Calculated properties

[CCSD(T)//ωB97X-D3(BJ)] protolysis SiH₃N(CH₃)₂ + CH₃SH → SiH₂(N(CH₃)₂)(SCH₃) + H₂ (gas phase): Δ_rH(298 K) = -57.5 kJ/mol
[rev-vdW-DF2] alpha-cristobalite SiO₂ (101) surface carrying 4.9 × 10¹⁴ single silanols/cm², band of the O-H stretch of hydrogen-bonded OH bonded to Si (one mode per cell) at the reacting site after the step O-Hf(OMe)3* → O-HfH(OMe)2* + H2C=O (earlier: Hf(OMe)4 monomer binds at O-H and loses OMe as MeOH), simulation cell of 1.6 nm² (remark: such values missed their lab check in r2SCAN+rVV10; the product may have lower forms): band position (harmonic approximation) = 3122 cm⁻¹
[r²SCAN + harmonic transition-state theory] TiAl₃ [I4/mmm], interstitial sulfur diffusion, along the fastest diffusion direction, in the (001) plane (remark: not checked against measurements; one saddle of the network is mostly a move of host atoms, with an assumed prefactor; most of the impurity would be trapped at vacancies, so a measured diffusivity would be lower): log10 of the diffusion coefficient in m²/s at 100 °C = -14.8, log10 of the diffusion coefficient in m²/s at 400 °C = -11.0, log10 of the diffusion coefficient in m²/s at 800 °C = -9.3, diffusion activation energy Q (from the slope of the Arrhenius plot at 400 °C) = 0.62 eV, log₁₀ of the diffusivity prefactor in m²/s at 400 °C = -6.4
[rev-vdW-DF2] the reaction RuCl2(CO)3* → RuCl(CO)3* + Cl* on Ru(0001) precovered with 15.7 Zn per nm², 1.02 nm² cell (remark: this method missed its lab check on clean surfaces' barriers; it may split as it lands): activation barrier relative to the adsorbed reactant = 0.09 eV
[optB86b-vdW on r²SCAN geometries] NbN [P6̄m2], vacancy-assisted indium migration, occupying the Nb lattice site, associated with a missing Nb atom (remark: the same calculation in r2SCAN missed its lab check): diffusion activation energy at constant vacancy concentration = 2.62 eV
[DFT (r2SCAN)] TaB₂ [P6/mmm], Clᵢ, Cl at its preferred site, with 1 B in its coordination shell (remark: the real crystal is probably full of vacancies, unlike this ideal one): Bader charge on Cl = -1.00 e, chlorine atomic volume V from Bader partitioning = 12.1 Å³
[LAK with a full core hole on r²SCAN geometries] non-crystalline In–Ga–Zn oxide with [In]:[Ga]:[Zn] = 1:3:6, O atom (neighbours Zn at 1.87 Å (which has 4 O), Zn at 1.97 Å (4 O), Zn at 2.03 Å (4 O), In at 2.23 Å (5 O); 3.72 Å from the defect) at an O vacancy (charge +2; the missing O was bonded to 1 In and 3 Zn; nearest metals Zn at 2.0 Å, Zn at 2.0 Å, In at 2.4 Å, Zn at 2.5 Å and Zn at 2.9 Å) (remark: such values missed their lab check; a learned potential made the glass): O K-edge XANES onset shift (same atom, with defect minus without) = 0.21 eV, O K-edge absorption centroid shift relative to the same atom without the defect = 0.03 eV
[DFT (r2SCAN)] Ga vacancy holding 2 added H near the Al₂O₃-on-GaN(0001) interface, in the GaN, 3.4 Å away from interface 1 with Al₂O₃, gallium face (0001) (remark: one site in one model; a metastable level in HSE06; the same calculation in HSE06 missed its lab check): thermodynamic charge transition level ε(0/-1) referenced to the GaN valence band maximum = 0.60 eV
[detailed balance with unit sticking on RPBE//rev-vdW-DF2] CH₃CH(CH₃)OH* on Si/Ti-terminated Ti₅Si₃(0001) (remark: the same calculation in rev-vdW-DF2 missed its lab check on binding energies; the program warned about an electronic state): log10 of the desorption rate constant in s⁻¹ at 200 °C = 12.0, log10 of the desorption rate constant in s⁻¹ at 300 °C = 12.7, log10 of the desorption rate constant in s⁻¹ at 400 °C = 13.2
[HSEsol] HfSiO4 [I41/amd], F on O's site next to Y on Hf's site, in its lowest form at each charge (remark: one charge would lose its carrier to a band; not checked against measurements): trap level E_t − E_v (+1/0) = -0.02 eV, ∂(ε(+1/0) − E_VBM)/∂P = -6 meV/GPa, rate of change with pressure of E_C − E_T for the (+1/0) level = 29 meV/GPa
[HSE06 on r²SCAN geometries] a-GaZnO (Ga:Zn = 1:1), Ga atom (bonded to 5 O; 3.01 Å from the defect) at interstitial H (charge -1; as a hydroxyl; nearest metals Zn at 2.5 Å, Ga at 2.6 Å, Ga at 2.6 Å, Zn at 2.7 Å and Zn at 2.9 Å) (remark: such values missed their lab check; a learned potential made the glass; metals trap two of the electrons): ⁷¹Ga quadrupolar coupling constant C_Q = 19.3 MHz
[HSE06-D3(BJ)//r²SCAN+rVV10] (0001)-oriented β-Si₃N₄ covered by OH and NH species at respective areal densities of 6.0 and 6.0 per nm², etch step (*N)2(*NH)SiF + HF(g) + NH3(g) → (*N)(*NH)SiF2 + *NH + NH3(g) (HF breaking the Si-N back bond (to *N), with NH3 as the proton's relay), in-plane cell area of 1.50 nm² (remark: r2SCAN+rVV10 missed its lab check on barriers; a proton is already shared or passed in the adsorbed state; the surface is metastable, as it has a lower form): energy barrier from the adsorbed reactants to the transition state = 1.22 eV
[ωB97X-D3(BJ)] gaseous Fe(CO)4(NMe3)⁺, doublet, cation of: tetracarbonyl(trimethylamine)iron: max. Hirshfeld spin population per carbonyl ligand = 0.03, Hirshfeld spin population on the trimethylamine ligand = 0.02
[r²SCAN on r²SCAN+rVV10 geometries] hydroxylated anatase TiO2(001), with 4.7 terminal OH per nm², N atom (bonded to 2 C and Hf; one of 2 alike) of intact adsorbed Hf(NMe2)4, coverage 0.78 per nm² (remark: the real surface's full reconstruction is left out; at best metastable, as a reacted form is lower): ground-state q_Bader(N) = -1.27 e, Bader charge on core-ionised N, counting the hole's positive charge = -1.19 e, number of electrons gained by the adsorbate on core-hole formation from Bader analysis, which overestimates the charge transfer = 0.24, max–min spread in initial-state N 1s chemical shifts among like atoms = 0.30 eV
[hybrid DFT (HSE06)] ScAl7N8 [Cm], B on Sc's site, an ordered alloy (remark: the host's gap may be too narrow): trap level E_t − E_v (+1/0) = 0.82 eV, trap depth E_c − E_t (+1/0) = 4.53 eV
[r²SCAN on r²SCAN+rVV10 geometries] hydroxylated (0001) surface of α-Al₂O₃ with a bridging OH density of 15.3 nm⁻², W atom (in a molecule with no bond to the surface; bonded to 4 N) of intact adsorbed W(NtBu)2(NMe2)2, adsorbed at an areal density of 0.73/nm²: ground-state q_Bader(W) = 2.42 e, Bader charge on core-ionised W, counting the hole's positive charge = 2.15 e, number of electrons gained by the adsorbate on core-hole formation from Bader analysis, which overestimates the charge transfer = 0.06
[DFT (r2SCAN)] Pd₂Si [P6̄2m], vacancy-assisted tungsten migration, occupying the Pd lattice site, associated with a missing Pd atom (remark: this method missed its lab check): diffusion activation energy at constant vacancy concentration = 1.39 eV
[DD-r²SCAN] zinc-blende BN, Ni_B, spin state with total moment 2 μB for defect charge -1 and 1 μB for defect charge -2 (remark: such barriers missed their lab check, and real ones can be far lower): classical electron capture barrier at charge -1 from the configuration coordinate diagram = 0.13 eV, electron capture barrier from Marcus theory (initial charge state -1) = 0.11 eV
[DFT (r2SCAN)] o-HfO₂ [Pca2₁], N_O–Y_Hf center, charge 0, at a 3-fold site of O, C1 symmetry, local vibrational mode: the only one (remark: its lab check passed, but had no case like this; may lie within the host's longitudinal optical band): harmonic wavenumber shift Δν for ¹⁵N-for-¹⁴N substitution at the defect's nitrogen atom = -14.8 cm⁻¹, Δω_harm (¹⁶O → ¹⁸O at an O site 1.55 Å from the defect N) = -10.4 cm⁻¹
[PBEsol ΔSCF on HSE06 geometries] amorphous SiO₂ on (001) β-Ga₂O₃, mean line of the regular O atoms inside the amorphous SiO2 in a stack (remark: one small model of the interface; includes this model's interface dipole): E_B(O 1s) − mean E_B(O 1s, β-Ga₂O₃ interior) = 0.86 eV
[r²SCAN on HSE06 geometries] cubic Y2O3 [Ia-3], Hf on Y's site, charge 0, spin 1/2, on the Y site with 6 O at a mean 2.28 Å, about C1 symmetry: total spin population on the Hf atoms = 0.01 electrons, total spin population on the O atoms = 0.40 electrons, total spin population on the Y atoms = 0.60 electrons
[rev-vdW-DF2] clean Al(111) single-crystal surface, ordered monolayer of the alcohol C18H38O (R-OH → RO* + ½ H2, R = octadecyl), molecules packed at 3.63 per nm², 1 to a cell (remark: this kind of calculation missed its lab check; such changes were mostly too negative; a thicker slab binds a little more weakly): ΔΦ = -1.45 eV
[harmonic transition-state theory on RPBE//rev-vdW-DF2] the reaction SiH3CH3* → SiH2CH3* + H* on Si-terminated Mo3Si(110) precovered with 17.7 F per nm², 1.35 nm² cell (remark: the surface itself rearranges; the layer rearranges into a higher form than its reference, and a lower one may exist): common logarithm of the reaction probability per surface collision from the gas phase at 300 °C, layer blocking not included = -32.4
[a mean-field microkinetic model on optB88-vdW//rev-vdW-DF2 (worse than guessing on published processes)] thermal ALD of ScSi on Sc/Si-terminated ScSi(010) (axes c < a < b) from Sc(N(CH3)2)3, then SiCl4, then H2, doses: 10 Pa for 2 s then 100 Pa for 10 s then 100 Pa for 10 s, with 5 s purges (remark: this model missed its lab check; the model has no silicide that is richer in Si; growth from the precursor alone may be false; the model has no sink for the precursor's carbon, so any that stays limits growth; some by-products' volatility is assumed; saturation is unsure, as dense layers rebuild the surface; no growth of ScSi, with solid ScN favoured; that may be false, as this functional puts deposition too far uphill): net growth per cycle (GPC) of Sc at 300 °C = 0.00 atoms/nm²
[hybrid DFT (HSE06)] missing Si atom close to the Al₂O₃/Si(001) heterointerface, 3.0 Å into the Si from interface 2, the lower (001) face of Si against Al2O3, at a site bonded to 4 Si (remark: one site in one model; one charge is only metastable; includes a wider rearrangement of the stack; not converged with the cell's size; this method missed its lab check): -2/-3 CTL with respect to the VBM of Si = 1.34 eV, (-2/-3) charge transition level below the CBM of Si = -0.21 eV, E(-2/-3) − E_V, with E_V of amorphous Al₂O₃ = 4.75 eV, thermodynamic transition level (-2/-3), energy below the conduction band minimum of amorphous Al₂O₃ = 0.68 eV
[DFT (r2SCAN)] HfZrO4 [Pc], Al on Hf's site next to N on O's site, polar orthorhombic phase, Hf and Zr in alternate (001) planes, charge +3, at a 3-fold site of O, C1 symmetry, local vibrational mode: the highest of 2 (remark: its lab check passed, but had no case like this): harmonic wavenumber shift Δν for ¹⁵N-for-¹⁴N substitution at the defect's nitrogen atom = -22.6 cm⁻¹
[DFT (r2SCAN)] Ni₂Si [Pnma], Irᵢ (remark: not checked against measurements; the whole cell distorts, so it may depend on the cell's size; it pushes an atom of Ni off its site): dissolution energy of Ir, referenced to bulk Ir = 3.01 eV
[ωB97X-D3(BJ)] intermediate of the gas-phase ligand exchange Ru(CH3)Cp(CO)2 + AlCl3 → Ru(CH3)Cl(CO)2 + AlCpCl2, singlet state, old and new bonds both present: ruthenium–carbon distance for the bond that the reaction cleaves = 2.60 Å, Mayer bond order of the Ru–C bond broken in the reaction = 0.50, aluminum–chlorine distance for the bond that the reaction cleaves = 2.19 Å, Mayer bond order of the Al–Cl bond broken in the reaction = 0.83, distance between the Ru and Cl atoms that become bonded in the reaction = 2.48 Å, ruthenium-chlorine bond order from Mayer analysis for the bond that the reaction forms = 0.44
[r²SCAN-D4//ωB97X-D3(BJ)] intermediate in the gas-phase oxidative addition of GeH₄ to Mo(CO)₅ to give MoH(GeH₃)(CO)₅, singlet state, old and new bonds both present (remark: not checked against measurements): enthalpy relative to the separated reactants at 298 K = -73.2 kJ/mol
[DFT (r2SCAN)] Si [Fd-3m], Hf on Si's site at the 90° Shockley partial, Burgers vector 1/6⟨112⟩, line along ⟨110⟩, glide plane (111), core structure: glide set, with the double-period reconstruction, one defect per 15.4 Å of line: nearest-neighbour distance of Hf in the bulk, charge state 0 = 2.58 Å, Löwdin partial charge of Hf in the bulk for the 0 charge state = 0.87 e, relaxation volume in the bulk, charge state 0 = 14.7 Å³
[r²SCAN+rVV10] Ru/o-ZrO₂/Ru stack in short circuit ((111)-oriented Pca2_1 film, (0001)-oriented metal), 6 cation planes thick, hcp Ru strained to fit the film, abrupt single-domain model, polarization counted from cubic fluorite, with 1/2 O removed and 1/2 N added for each outermost cation at its top interface, polarized toward the top interface (remark: not checked against measurements): normal component of the zero-field polarization for the geometry of the film's central layers, measured from centrosymmetric cubic fluorite = 30.1 μC cm⁻², electric displacement field (D) at the film midplane = 29.6 μC cm⁻², out-of-plane strain at the film centre with respect to bulk constrained to the same in-plane lattice = 0.1 %, mean bulk cation–anion polar displacement along the out-of-plane direction = 0.17 Å
[harmonic transition-state theory on RPBE//rev-vdW-DF2] Langmuir–Hinshelwood step H₂* + I* → HI* + H* on Mo/Si-terminated tetragonal MoSi₂(110): log10(k_f/s⁻¹) at 200 °C, per site at unit coverages = -1.4, log10(k_f/s⁻¹) at 300 °C, per site at unit coverages = 1.0, log10(k_f/s⁻¹) at 400 °C, per site at unit coverages = 2.7, log10 of the reverse rate constant in s⁻¹ at 300 °C, per site at unit coverages = 11.8